DFT results

| formula | symmetry | case | theory | remark | result |
|---|---|---|---|---|---|
| TlInCl6 | C2 | - | PET-OMat-S+D3(BJ) (machine-learned potential) | - | Voigt–Reuss–Hill shear modulus 7.41 GPa; E_Hill 18.98 GPa; Γ-point frequency of the computational cell's topmost phonon branch 262.1 cm⁻¹; energy of mixing ΔE_mix (reference states: InCl3 and TlCl3, both in space group C2/m) 0.365 meV per atom; Poisson's ratio (Voigt–Reuss–Hill average) 0.280 |
| GeBiSbSe4 | Pm | - | HSE | doubtful: it includes the strain energy of another functional's geometry | energy of mixing ΔE_mix (reference states: GeBi2Se4 and GeSb2Se4, both in space group R3m) 0.667 meV per atom |
| Ru6Ta5MoNi4 | Fmm2 | - | HSE | doubtful: it includes the strain energy of another functional's geometry | energy of mixing ΔE_mix (reference states: Ru3Mo3Ni2 and Ru3Ta3Ni2, both in space group P4mm) -28.96 meV per atom |
| ordered Ba0.75Sr0.25Mg2 | P3m1 | Ba-site Ca (CaBa) (next to 3 Ba, 12 Mg and 1 Sr), 1 out of 9 | HSE | - | near-Fermi-level density of states (DOS, window half-width ≈ 0.4 eV) 0.664 states/eV per atom |
| SrMgIrGe2 | I-4m2 | neutral Ge-on-Ir antisite defect (GeIr), 25-atom supercell | optB88-vdW | - | near-Fermi-level density of states (DOS, window half-width ≈ 0.4 eV) 0.441 states/eV per atom |
| W4C3Si | P6_3/mmc | Si-site In (InSi), doped with 25% indium | MS2 | - | near-Fermi-level density of states (DOS, window half-width ≈ 0.4 eV) 0.490 states/eV per atom |
| Hf3IrAu2Al3 | P-62m | - | HSE | doubtful: it includes the strain energy of another functional's geometry | enthalpy of formation -0.83 eV per atom |
| LaAuZn2 | Cmcm | - | MACE-MPA-0 (machine-learned potential) | - | V/N 21.3 A^3/atom |